First-principles data

| crystal | space group | theory | result |
|---|---|---|---|
| YZrZn$_{6}$ | P-6m2 | DFT (r2SCAN) | formation energy -0.32 eV per atom |
| RbKGa2H8 | R-3 | hybrid DFT (HSE06) | theoretical band gap 6.08 eV |